| Formula | Space group | Theory | Result |
|---|---|---|---|
| NaCa3Mg3FeSi8O24 | P2 | r2SCAN+U | net magnetic moment 0.12 μB/atom |
| TiPt5Sb | P4/mmm | r2SCAN | absorption of a small sphere in water (400 to 700 nm) 8.0 μm²/μm³; absorption of a small sphere in water (700 to 1350 nm) 2.4 μm²/μm³ |